Computed values

HfTiO4 [I41md] by derived from the study of a defect (r2SCAN, against HSE06's band edges), and from the study of self-trapping (r2SCAN, with the carrier's self-interaction removed) => ΔE for replacing h⁺ with H⁺ -1.81 eV